DFT results

With DFT (PBEsol), we obtain for ordered Ba0.5Ca0.5Si2 (space group P6/mmm) a DOS near E_F (about ±0.4 eV) of 0.486 states/eV per atom. With DFT (PBEsol), we obtain for Al15AgNi2Nb3 (space group Cm) a DOS near E_F (about ±0.4 eV) of 0.455 states/eV per atom. Calculations on FePdSrAs2 (space group F222) with MS-B86bl yield a DOS near E_F (about ±0.4 eV) of 0.495 states/eV per atom and a maximum local spin moment of 2.574 Bohr magnetons. With DFT-LDA, we obtain for AgS (space group C2/c) a DOS near E_F (about ±0.4 eV) of 0.392 states/eV per atom. With DFT (PBEsol), we obtain for PdCoSrO6 (space group P-31m) (uniaxial strain ε = -2% along [0001]) (remark: doubtful: a missing or small moment may come from starting with too little spin, or none) a DOS near E_F (about ±0.4 eV) of 0.688 states/eV per atom and a spin polarisation of the electronic states near the Fermi level of -17.99 %. With DFT (PBEsol), we obtain for Ir6TiHf2Sc3 (space group Cmmm) a DOS near E_F (about ±0.4 eV) of 0.603 states/eV per atom. With DFT (r2SCAN), we obtain for Ni3GeS4 (space group Pmm2) a DOS near E_F (about ±0.4 eV) of 0.742 states/eV per atom and a relative energy vs. I-42m ordering of 33.13 meV/atom. Calculations on CuLa2O4 (space group Cmce) (+1% equibiaxial strain in (001)) with WC yield a DOS near E_F (about ±0.4 eV) of 0.162 states/eV per atom. Calculations on Sn4Ni5Cu3Zr4 (space group P-43m) with vdW-DF2 yield a DOS near E_F (about ±0.4 eV) of 0.397 states/eV per atom. Calculations on Ti2Ir (space group Fd-3m) (+2.4% biaxial strain in the (111) plane) with mBEEF yield a DOS near E_F (about ±0.4 eV) of 1.093 states/eV per atom. With DFT (PBEsol), we obtain for CuPd6Nb (space group Amm2) a DOS near E_F (about ±0.4 eV) of 0.757 states/eV per atom. With DFT (PBEsol), we obtain for Fe2NbZrP2 (space group Pmn2_1) (under +3% shear between [001] and [010]) (remark: doubtful: the average over energy may be far from the value at the Fermi level itself, and can even change the other way) a DOS near E_F (about ±0.4 eV) of 0.650 states/eV per atom. Calculations on Al8Fe4Zr (space group I4/mmm) (pressure: 5 GPa) with DFT (r2SCAN) yield a DOS near E_F (about ±0.4 eV) of 0.427 states/eV per atom, a spin polarisation of the electronic states near the Fermi level of -23.92 %, an isotropic shear modulus μ (Hill approximation) of 106.2 GPa, an E_Hill of 258.7 GPa, a C11 of 338.4 GPa and a C12 of 56.28 GPa. Calculations on Zn2Mg4STe5 (space group P3m1) with optB88-vdW yield a DOS near E_F (about ±0.4 eV) of 0.205 states/eV per atom. With DFT (PBEsol), we obtain for AuAgIr4Y6 (space group I4/mmm) a DOS near E_F (about ±0.4 eV) of 0.576 states/eV per atom. With WC, we obtain for BiSn2Cu6Ni3 (space group P3m1) a DOS near E_F (about ±0.4 eV) of 0.415 states/eV per atom. Calculations on GeSi10C5 (space group P3m1) (pressure: 8 GPa) with DFT (PBEsol) yield a DOS near E_F (about ±0.4 eV) of 0.272 states/eV per atom. Calculations on Ag3AuZn (space group Cm) with HSEsol yield a DOS near E_F (about ±0.4 eV) of 0.231 states/eV per atom. Calculations on CrMo6Ta (space group C2/m) (Cmmm ordering) with HSE12s yield a DOS near E_F (about ±0.4 eV) of 0.433 states/eV per atom. Calculations on NiLa2Sb (space group Pnma) (uniaxial strain ε = +2% along [001]) with v2-sregTM yield a DOS near E_F (about ±0.4 eV) of 0.823 states/eV per atom. Calculations on Sc3Y3AsS5 (space group Cm) with r²SCAN+rVV10 yield a DOS near E_F (about ±0.4 eV) of 0.443 states/eV per atom. Calculations on Al4CoLu (space group Cmcm) (cell parameters taken from LaCoAl4) with PBEsol+SOC yield a DOS near E_F (about ±0.4 eV) of 0.411 states/eV per atom. With DFT (PBEsol), we obtain for MoHf2SiC4 (space group P3m1) (P3m1 ordering, 20% unlike pairs) a DOS near E_F (about ±0.4 eV) of 0.370 states/eV per atom and a configurational energy relative to the ordered P3m1 structure containing 40% unlike pairs of 10.73 meV/atom. Calculations on Ge2Sb2Se5 (space group P-3m1) (P-3m1 ordering, 14% unlike pairs) with rev-vdW-DF2 yield a DOS near E_F (about ±0.4 eV) of 0.209 states/eV per atom and a configurational energy relative to the ordered P-3m1 structure containing 29% unlike pairs of 22.89 meV/atom.